DFT results

[SevenNet-0 (machine-learned potential)] BaCoMnGe2 in Fdd2: enthalpy of formation = -0.29 eV atom⁻¹
[DFT-PBE] TaNbRu2 in P4/mmm: enthalpy of formation = -0.28 eV atom⁻¹
[PBE+D3(BJ)] ordered W0.5Mo0.5Se2 in C2/m, sheet, 1 layer: enthalpy of formation = -0.51 eV atom⁻¹
[DFT-PBEsol] alpha-tin(II) oxide in P4/nmm (remark: doubtful: it includes the strain energy of another functional's geometry): enthalpy of formation = -1.31 eV atom⁻¹; vs measured: formation enthalpy = -1.483 eV/atom (298 K)
[DFT-PBE] HfPtSi in Pnma (remark: doubtful: it includes the strain energy of another functional's geometry): enthalpy of formation = -1.09 eV atom⁻¹
[DFT-PBEsol] PdPt7GeSi7 in P1: enthalpy of formation = -0.70 eV atom⁻¹
[DFT-PBE] Rb8SnGeS8 in F-43m (remark: doubtful: it includes the strain energy of another functional's geometry): enthalpy of formation = -0.93 eV atom⁻¹
[r²SCAN+rVV10] NbWS2Se2 in Pm (remark: doubtful: it includes the strain energy of another functional's geometry): enthalpy of formation = -0.90 eV atom⁻¹